Calculated properties

| Compound | Space group | System | Theory | Remark | Result |
|---|---|---|---|---|---|
| cubic nickel monoaluminide | Pm-3m | step along [011] on the Al-terminated (100) surface, unreconstructed, one layer high, from the vicinal (3 -1 1) surface with terraces 6.1 Å wide, third lowest-energy edge termination in PBEsol at midway chemical potentials, whose least coordinated atom is Al with 4 neighbours, with 1 more Al atom per period than the crystal and its terraces would have, for the Ni atom with 11 neighbours within 2.98 Å | DFT (PBEsol) | - | displacement Δz from the ideal bulk site along the outward normal of the vicinal surface 0.00 Å; mean signed deviation of bond lengths from their bulk values -0.8 %; centroid of the occupied d-projected DOS with respect to EF -2.52 eV |
| non-crystalline In-Zn oxide of metal composition In:Zn = 1:5 | - | O atom (bonded to 2 In and 2 Zn; 2.99 Å from the defect) at an O vacancy holding one H (charge -1; as H on metal; the missing O was bonded to 3 In; nearest metals In at 2.1 Å, In at 2.1 Å, In at 2.3 Å, In at 3.5 Å and Zn at 3.5 Å) | LAK on r2SCAN geometries | such values missed their lab check; a learned potential made the glass; it may ionize in a larger cell; metals trap two of the electrons, and in HSE06 such forms are almost never as stable as charge +1 | nuclear quadrupole coupling constant C_Q of ¹⁷O 0.82 MHz |
| non-crystalline Ga-Zn oxide of metal composition Ga:Zn = 1:2 | - | O vacancy (charge +1; the missing O was bonded to 2 Ga and 1 Zn; nearest metals Ga at 1.7 Å, Ga at 1.7 Å, Zn at 2.2 Å, Zn at 2.7 Å and Zn at 3.6 Å) | HSE06 on r2SCAN geometries | not checked against measurements; a learned potential made the glass; this form is never the stable one in HSE06 | rms EPR linewidth ΔB_rms (whole pattern, In, Ga and H hyperfine structure) 37.8 mT; rms width of the whole ESR spectrum from In, Ga and H hyperfine coupling with the dominant nucleus omitted 15.4 mT; spin-density participation ratio normalised to a cell of about 160 atoms 0.059 |
| dried amorphous SiO2, with strained, exposed Si and 1.4 free OH per nm² | - | F atom (in F3Si; bonded to Si; one of 3 alike) of reacted SiF4 (split into F3Si (on O) and F (on Si)), coverage 0.69 per nm² | PBEsol ΔSCF on r2SCAN+rVV10 geometries | its lab check passed, but had no case like this; one small patch, and a learned potential made the glass; the surface is metastable, as it has a lower form; other products may be lower | F 1s XPS peak position on a binding-energy scale zeroed at the adsorbate-free surface's vacuum level and calibrated with one measured line 693.17 eV |
| cubic boron nitride | F-43m | indium replacing boron at the intrinsic stacking fault on the (111) plane, charge state 0 | HSE06 on r2SCAN geometries | not checked against measurements | segregation energy at the site closest to the fault plane (negative = bound) -0.552 eV |
| gas-phase ion-pair formation e⁻ + SiMe(OMe)2 → SiMe(OMe)⁺ + OCH3⁻ + e⁻ | - | - | ωB97M-V//ωB97X-D3(BJ) | not checked against measurements | minimum energy thermochemically required for the reaction at 0 K 9.60 eV |
| the gas-phase dissociative ionization e⁻ + MoO2ClI → MoO2I + Cl⁺ + 2 e⁻ | - | - | CCSD(T)//ωB97X-D3(BJ) | not checked against measurements; some of this molecule's thresholds have a large triples correction | minimum energy thermochemically required for the reaction at 0 K 17.11 eV |
| a-InGaZnO (In:Ga:Zn = 1:3:2) | - | Ga atom (neighbours O at 1.82, 1.82 and 1.83 Å; H at 1.69 Å; nearest metal Zn at 2.97 Å; 1.69 Å from the defect) at an O vacancy holding one H (charge +1; as H on metal; the missing O was bonded to 2 In, 1 Ga and 1 Zn; nearest metals Ga at 1.7 Å, In at 2.1 Å, In at 2.6 Å, Zn at 2.6 Å and Ga at 3.7 Å) | LAK ΔSCF on r2SCAN geometries | not checked against measurements; a learned potential made the glass; without the cell's charged background, about 0.2 eV higher per unit of positive charge | Ga 2p core-level shift (CLS) from the mean Ga binding energy in the pristine film -0.04 eV |
| cubic yttrium sesquioxide | - | Si on the Y site neighboring the Y vacancy (SiY–VY), in the lowest-energy configuration along its migration path | HSE06 hybrid DFT | a rival form or path lies close; not checked against measurements | relaxation volume of the defect with charge -2, electron chemical potential at the VBM 2.7 Å^3; relaxation volume ΔV_rel of the -2 charge state, Fermi energy at the conduction band edge -6.5 Å^3 |
| non-crystalline In-Zn oxide of metal composition In:Zn = 1:3 | - | Zn atom (bonded to 3 O; to 4 O without the defect; 1.54 Å from the defect) at an O vacancy (charge 0; the missing O was bonded to 4 Zn; nearest metals Zn at 1.5 Å, Zn at 1.9 Å, Zn at 2.2 Å, Zn at 2.3 Å and Zn at 3.3 Å) | LAK on r2SCAN geometries | such values missed their lab check; a learned potential made the glass; includes a lasting rearrangement of the glass | ⁶⁷Zn quadrupole coupling constant (C_Q) 18.3 MHz |
| OSiO adsorbed on Si-terminated MnP-type RhSi(011) (axes b < a < c) | - | - | rev-vdW-DF2 | - | net charge of the adsorbed species by Bader analysis -1.16 e; adsorption-induced work function shift Δφ for a surface area of 1.58 nm² per adsorbate 0.18 eV; maximum harmonic vibrational wavenumber of the adsorbate 829 cm-1 |
| InGaZnO4:Ti (R3m) at a doping concentration of 7.7×10²⁰ cm⁻³ (6.25% of Zn replaced) | - | crystalline, separate Ga and Zn layers, periodic dopants (q = 0), undoped r2SCAN cell, w/o SOC | LAK on r2SCAN geometries | not checked against measurements; the Fermi level is uncertain | εF − εc 1.343 eV |
| CH3Cl on N-terminated ε-TaN(10-11) | - | - | detailed balance with unit sticking on rev-vdW-DF2 | this method missed its lab check on binding energies | common logarithm of the desorption rate coefficient k_des in s⁻¹ at 200 °C 4.1; common logarithm of the desorption rate coefficient k_des in s⁻¹ at 300 °C 6.0; common logarithm of the desorption rate coefficient k_des in s⁻¹ at 400 °C 7.3 |
| In2O3 in the amorphous phase | - | In atom (bonded to 6 O at 2.12 to 2.32 Å), defect-free, melt-quenched sample 3 | LAK on r2SCAN geometries | such values missed their lab check, which had only other elements; a learned potential made the glass; the sign means little, as η is near 1 | QCC C_Q for In-115 -144 MHz |
| WO(OH)⁻ formation through loss of neutral OH in DEA to gaseous WO(OH)2 | - | - | B2GP-PLYP-D3(BJ)//ωB97X-D3(BJ) | not checked against measurements; a ground state's spin is unsure | minimum energy thermochemically required for the reaction at 0 K 3.98 eV |
| a free-standing (001) film of 6 cation layers cut from monoclinic (P21/c) HfO2 | - | 2×1 cell, bare, doped with 2 La for Hf and 1 O vacancy per 53 Å² cell, dopants in the middle layers | one-shot HSE06 on r2SCAN+rVV10 orbitals and geometries | not checked against measurements; the doped film is only metastable; the k-mesh can miss a band edge | ionization potential (IP) at the face with the higher vacuum level 8.20 eV; IP (surface with the lower vacuum level) 7.59 eV; depth of the conduction band minimum below the higher of the two surface vacuum levels 3.33 eV; lower-vacuum-level-side electron affinity 2.72 eV; calculated band gap (counting any surface states) 4.87 eV |